Computed values

## TaMoAsSb [Imm2]
PET-OMAD-S (machine-learned potential) results
bulk modulus B_0: 165 GPa

## ScHf2VC4 [P2/m], -4.5% biaxial strain in the (010) plane, other dimensions held
r2SCAN results
remark: doubtful
E_strained − E_unstrained: 97.50 meV/atom